Computed values

Crystal	System	Method	Remark	Smallest bonded Ni–Si distance [Å]	Maximum bond distance r_max(Ni–Si) [Å]	Substrate–adsorbate bond distance d(Ni–N) [Å]
clean NiSi(010) slab (Miller indices referred to the Pnma cell with b shortest)	surface Ni atom (bonded to 3 Si, and to N of the adsorbate; level with the adsorbate-free surface's top heavy atom) beside intact adsorbed NO, surface coverage 0.89 nm⁻²	r2SCAN+rVV10	the thin slab distorts; the surface is metastable, as it has a lower form; at best metastable, as a reacted form is lower	2.24	2.29	1.91